{"compound": "an N dangling bond (backed by two Si) with added H near the interface of Si4O5N2 on Si(001)", "system": "3.7 Å into the amorphous Si4O5N2 from interface 2", "method": "DFT-HSE06", "remark": "one site in one model; shallow levels aren't counted; a lower structure may be missing", "charge state stable for all Fermi levels in the Si band gap [e]": 0.00}
{"compound": "SiO₂ on Si(001)", "system": "Si dangling bond (backed by three Si, a model of the Pb1 centre) with added NH2 near the interface, 0.7 angstroms inside the silicon from interface 2", "method": "HISS", "remark": "one site in one model; shallow levels aren't counted; a lower structure may be missing", "charge state stable for all Fermi levels in the Si band gap [e]": 0.00}